{"formula": "ZrAl3", "sg": "I4/mmm", "case": "D023 structure, in shear on (001) along [110], other stresses relaxed", "xc": "r2SCAN", "volumetric strain at a shear strain of 1.4% [%]": 0.0, "volumetric strain at a shear strain of 3.5% [%]": 0.1, "volumetric strain at a shear strain of 7% [%]": 0.5, "volumetric strain at a shear strain of 10.5% [%]": 1.0, "volumetric strain at a shear strain of 14% [%]": 1.7, "volumetric strain at a shear strain of 17.5% [%]": 2.7}
{"formula": "Ge", "sg": "Fd-3m", "case": "ordered alloy with Sn on 1 of 16 Ge sites, neutral Ge15Sn cell of symmetry F-43m, in shear on (111) along [11-2], other stresses relaxed", "xc": "r2SCAN", "volumetric strain at a shear strain of 1.4% [%]": 0.1, "volumetric strain at a shear strain of 3.5% [%]": 0.1, "volumetric strain at a shear strain of 7% [%]": 0.1, "volumetric strain at a shear strain of 10.5% [%]": 0.0, "volumetric strain at a shear strain of 14% [%]": 0.0, "volumetric strain at a shear strain of 17.5% [%]": -0.3}
{"formula": "cubic cobalt monoaluminide", "sg": "Pm-3m, No. 221", "case": "under (110)[001] shear, all other stress components relaxed", "xc": "r2SCAN", "remark": "run without spin, though a magnetic state lies lower at the highest stress", "volumetric strain at a shear strain of 21% [%]": 3.1, "volumetric strain at a shear strain of 24.5% [%]": 4.1, "volumetric strain at a shear strain of 28% [%]": 5.1, "volumetric strain at a shear strain of 31.5% [%]": 6.2, "volumetric strain at a shear strain of 35% [%]": 7.2}
{"formula": "cubic scandium trialuminide", "sg": "Pm-3m, No. 221", "case": "L12-ordered, fully relaxed [221] tensile test", "xc": "r2SCAN", "volume change at 1% tensile strain [%]": 0.7, "volume change at 2.5% tensile strain [%]": 1.8, "volume change at 5% tensile strain [%]": 3.5, "volume change at 7.5% tensile strain [%]": 5.1, "volume change at 10% tensile strain [%]": 6.4, "volume change at 12.5% tensile strain [%]": 7.7}
{"formula": "cubic scandium(III) nitride", "sg": "Fm-3m, No. 225", "case": "under uniaxial tension along [111], all other stress components relaxed", "xc": "r2SCAN", "remark": "past the first instability in r2SCAN", "volume change at 10% tensile strain [%]": 7.6, "volume change at 12.5% tensile strain [%]": 9.8, "volume change at 15% tensile strain [%]": 12.0, "volume change at 17.5% tensile strain [%]": 14.4, "volume change at 20% tensile strain [%]": 17.0, "volume change at 22.5% tensile strain [%]": 19.6}
{"formula": "LiF", "sg": "Fm-3m", "case": "in shear on (111) along [11-2], other stresses relaxed", "xc": "r2SCAN", "remark": "past the first instability in r2SCAN", "volumetric strain at a shear strain of 42% [%]": 18.8, "volumetric strain at a shear strain of 45.5% [%]": 21.6, "volumetric strain at a shear strain of 49% [%]": 24.9}
{"formula": "ZrSi2", "sg": "Cmcm", "case": "C49 structure, axes c < a < b, in tension along [010], other stresses relaxed", "xc": "r2SCAN", "volume change at 15% tensile strain [%]": 8.7, "volume change at 17.5% tensile strain [%]": 9.9, "volume change at 20% tensile strain [%]": 10.9, "volume change at 22.5% tensile strain [%]": 11.6}
{"formula": "rhombohedral germanium(II) telluride", "sg": "R3m, No. 160", "case": "polar rhombohedral structure, shear on the (11-20) plane along [-1101], other stress components relaxed", "xc": "r2SCAN", "volumetric strain at a shear strain of 1.4% [%]": 0.0, "volumetric strain at a shear strain of 3.5% [%]": 0.3, "volumetric strain at a shear strain of 5.2% [%]": 0.8}
{"formula": "elemental silicon", "sg": "Fd-3m, No. 227", "case": "ordered N-for-Si substitution (1 per 16 Si sites), R3m Si15N cell, zero net charge, [111] tensile loading, transverse and shear stresses relaxed", "xc": "r2SCAN", "remark": "run without spin, though a magnetic state lies lower at the highest stress; the cell distorts with no load, and only one orientation of that was followed", "volume change at 15% tensile strain [%]": 11.7, "volume change at 17.5% tensile strain [%]": 13.8, "volume change at 20% tensile strain [%]": 15.8}
{"formula": "W", "sg": "Im-3m", "case": "ordered alloy with Nb on 1 of 16 W sites, neutral W15Nb cell of symmetry Pm-3m, in tension along [100], other stresses relaxed", "xc": "r2SCAN", "volume change at 1% tensile strain [%]": 0.5, "volume change at 2.5% tensile strain [%]": 1.2, "volume change at 5% tensile strain [%]": 2.3, "volume change at 7.5% tensile strain [%]": 3.3, "volume change at 10% tensile strain [%]": 4.2, "volume change at 12.5% tensile strain [%]": 4.9}
{"formula": "TaAl3", "sg": "I4/mmm", "case": "D022 structure, in tension along [111], other stresses relaxed", "xc": "r2SCAN", "volume change at 1% tensile strain [%]": 0.7, "volume change at 2.5% tensile strain [%]": 1.7, "volume change at 5% tensile strain [%]": 3.4, "volume change at 7.5% tensile strain [%]": 5.1, "volume change at 10% tensile strain [%]": 6.9, "volume change at 12.5% tensile strain [%]": 8.4}
{"formula": "Ni2Al3", "sg": "P-3m1", "case": "D513 structure, in shear on (10-11) along [-12-10], other stresses relaxed", "xc": "r2SCAN", "remark": "the indices depend on the axes' setting, which may be turned 180° about c from the usual one", "volumetric strain at a shear strain of 1.4% [%]": 0.0, "volumetric strain at a shear strain of 3.5% [%]": 0.1, "volumetric strain at a shear strain of 7% [%]": 0.2, "volumetric strain at a shear strain of 10.5% [%]": 0.5, "volumetric strain at a shear strain of 14% [%]": 0.9, "volumetric strain at a shear strain of 17.5% [%]": 1.4}
{"formula": "tetragonal silicon(IV) oxide", "sg": "P4_12_12, No. 92", "case": "α-cristobalite structure, shear system (001)[010], remaining stresses zero", "xc": "r2SCAN", "remark": "past the peak, where the crystal may have given way", "volumetric strain at a shear strain of 7% [%]": 3.9}
{"formula": "AlSb", "sg": "F-43m", "case": "in shear on (111) along [11-2], other stresses relaxed", "xc": "r2SCAN", "volumetric strain at a shear strain of 21% [%]": -1.3, "volumetric strain at a shear strain of 24.5% [%]": -1.9, "volumetric strain at a shear strain of 28% [%]": -2.6, "volumetric strain at a shear strain of 31.5% [%]": -3.5, "volumetric strain at a shear strain of 35% [%]": -4.4, "volumetric strain at a shear strain of 38.5% [%]": -5.5}
{"formula": "hexagonal cobalt metal", "sg": "P6_3/mmc, No. 194", "case": "uniaxial tension along [0001] superimposed on a constant hydrostatic pressure of 4 GPa, other stress components relaxed, stress and strain relative to the hydrostatic state", "xc": "PBEsol", "remark": "past the first instability in PBEsol", "volume change at 27.5% tensile strain [%]": 18.9, "volume change at 30% tensile strain [%]": 20.9, "volume change at 32.5% tensile strain [%]": 22.7, "volume change at 35% tensile strain [%]": 24.8}
{"formula": "cubic gallium(III) antimonide", "sg": "F-43m, No. 216", "case": "under (001)[110] shear, all other stress components relaxed", "xc": "r2SCAN", "volumetric strain at a shear strain of 1.4% [%]": 0.0, "volumetric strain at a shear strain of 3.5% [%]": 0.0, "volumetric strain at a shear strain of 7% [%]": 0.1, "volumetric strain at a shear strain of 10.5% [%]": 0.2, "volumetric strain at a shear strain of 14% [%]": 0.4, "volumetric strain at a shear strain of 17.5% [%]": 0.5}
{"formula": "cubic vanadium(III) nitride", "sg": "Fm-3m, No. 225", "case": "under (111)[11-2] shear, all other stress components relaxed", "xc": "r2SCAN", "remark": "in r2SCAN the structure is unstable, or nearly so, even before it's strained", "volumetric strain at a shear strain of 1.4% [%]": 0.0, "volumetric strain at a shear strain of 3.5% [%]": 0.1, "volumetric strain at a shear strain of 7% [%]": 0.3, "volumetric strain at a shear strain of 10.5% [%]": 0.6, "volumetric strain at a shear strain of 14% [%]": 0.9, "volumetric strain at a shear strain of 17.5% [%]": 1.4}
{"formula": "tetragonal tungsten silicide", "sg": "I4/mmm, No. 139", "case": "C11b structure, uniaxial tension along [111], all other stress components relaxed", "xc": "r2SCAN", "remark": "past the first instability in r2SCAN", "volume change at 12.5% tensile strain [%]": 8.8, "volume change at 15% tensile strain [%]": 10.4, "volume change at 17.5% tensile strain [%]": 12.1, "volume change at 18.1% tensile strain [%]": 12.5, "volume change at 18.8% tensile strain [%]": 12.9, "volume change at 19.4% tensile strain [%]": 13.4}
{"formula": "hexagonal zinc monoxide", "sg": "P6_3mc, No. 186", "case": "wurtzite, [0001] tension at a fixed hydrostatic pressure of 8 GPa, other stress components relaxed, stress and strain relative to the hydrostatic state", "xc": "r2SCAN", "volume change at 15% tensile strain [%]": 3.9, "volume change at 17.5% tensile strain [%]": 5.0, "volume change at 20% tensile strain [%]": 6.6, "volume change at 22.5% tensile strain [%]": 9.0, "volume change at 23.8% tensile strain [%]": 10.8, "volume change at 25% tensile strain [%]": 15.6}
{"formula": "cubic barium difluoride", "sg": "Fm-3m, No. 225", "case": "CaF2-type, under uniaxial tensile stress along [100]", "xc": "r2SCAN", "remark": "past the first instability in r2SCAN", "volume change at 32.5% tensile strain [%]": 17.1, "volume change at 35% tensile strain [%]": 19.6, "volume change at 37.5% tensile strain [%]": 22.4, "volume change at 40% tensile strain [%]": 25.7, "volume change at 42.5% tensile strain [%]": 29.2, "volume change at 45% tensile strain [%]": 32.8}
{"formula": "BAs", "sg": "F-43m", "case": "under a constant hydrostatic pressure of 8 GPa, in tension along [100], other stresses relaxed, stress and strain counted from the hydrostatic state", "xc": "r2SCAN", "volume change at 15% tensile strain [%]": 10.4, "volume change at 17.5% tensile strain [%]": 12.6, "volume change at 20% tensile strain [%]": 14.8, "volume change at 22.5% tensile strain [%]": 17.0, "volume change at 25% tensile strain [%]": 19.4, "volume change at 27.5% tensile strain [%]": 21.6}
{"formula": "indium monophosphide", "sg": "F-43m, No. 216", "case": "ordered Y-for-In substitution (1 per 8 In sites), F-43m In7YP8 cell, zero net charge, [111] tensile loading, transverse and shear stresses relaxed", "xc": "r2SCAN", "volume change at 15% tensile strain [%]": 8.7, "volume change at 15.8% tensile strain [%]": 9.4, "volume change at 16.2% tensile strain [%]": 9.8, "volume change at 16.9% tensile strain [%]": 10.3, "volume change at 17.5% tensile strain [%]": 11.0}
{"formula": "cubic cadmium(II) telluride", "sg": "F-43m, No. 216", "case": "under (110)[001] shear, all other stress components relaxed", "xc": "r2SCAN", "volumetric strain at a shear strain of 21% [%]": -1.4, "volumetric strain at a shear strain of 24.5% [%]": -2.4, "volumetric strain at a shear strain of 25.4% [%]": -3.4}
{"formula": "cubic equiatomic cobalt-iron", "sg": "Pm-3m, No. 221", "case": "under uniaxial tension along [110], all other stress components relaxed", "xc": "PBEsol", "volume change at 1% tensile strain [%]": 0.4, "volume change at 2.5% tensile strain [%]": 1.1, "volume change at 5% tensile strain [%]": 2.3, "volume change at 7.5% tensile strain [%]": 3.7, "volume change at 10% tensile strain [%]": 5.0, "volume change at 12.5% tensile strain [%]": 6.7}